CoSi (P213), free-standing 0.62 nm thick (110) film, 12 atomic layers, Si-terminated on both faces and cut 0.58 Å above the next Co/Si layer, ordered N adlayer of 3.7 atoms/nm² on the top face, 300 K, current along [001], projected onto atomic spheres by DFT (r2SCAN) (remark: magnetic here, unlike the bulk, perhaps spuriously; functionals differ widely on its moments; the adsorbed layer is unstable against desorbing as molecules) -> fraction of the ballistic conductance carried by layer 12 from the top (Si) 3.5 %
ZrN (Fm-3m), free-standing 1.03 nm diameter [100] nanowire, longitudinal transport at 300 K, one 32-atom Zr16N16 unit per period, from projections onto atom-centered spheres by DFT (r2SCAN) -> fraction of the ballistic conductance carried by undercoordinated atoms 69.0 %
CoAl (Pm-3m), free-standing 0.73 nm thick (111) film, 9 atomic layers, both faces Al-terminated, 300 K, current along [10-1], by projection on atomic spheres by DFT (PBEsol) -> fraction of the ballistic conductance carried by layer 5 from the top (Al) 0.8 %
TaAs (I41md), free-standing 0.59 nm thick (001) film, 4 atomic layers, unlike faces with the top one Ta-terminated, with 8.4 F atoms/nm² adsorbed in an ordered layer on the top face, 300 K, current along the less conductive in-plane <100> axis, by projection on atomic spheres by DFT (r2SCAN) -> ballistic conductance fraction on the F adatoms 4.3 %, fraction of the ballistic conductance carried by layer 1 from the top (Ta) 44.0 %, fraction of the ballistic conductance carried by layer 2 from the top (As) 4.6 %, fraction of the ballistic conductance carried by layer 3 from the top (Ta) 36.0 %, fraction of the ballistic conductance carried by layer 4 from the top (As) 11.1 %